Computed values

compound  case  theory  remark  result
native oxide of tungsten, modeled as amorphous WO₃ with 4.1 OH per nm²  reaction BuSH → SBu* + H* (by S-H scission; BuSH = butanethiol), 1.46 nm² cell  HSE06-D3(BJ)//r2SCAN+rVV10  not checked against measurements; one patch of a glass that a learned potential made  reaction energy (from the separated reactants to the adsorbed products) -0.40 eV
NH₂- and H-covered AlN(101̄0), each outermost Al bearing one NH₂ and each outermost N one H  reaction N-H* + SiH(NMe2)3 → N-SiH(NMe2)2* + HNMe2 (first ligand exchange), 0.93 nm² cell  r2SCAN+rVV10  not checked against measurements; other bonds change too  reaction energy (from the separated reactants to the separated products) -0.34 eV; reaction energy (from the separated reactants to the adsorbed products, before desorption) -0.76 eV; desorption energy of the gaseous product 0.43 eV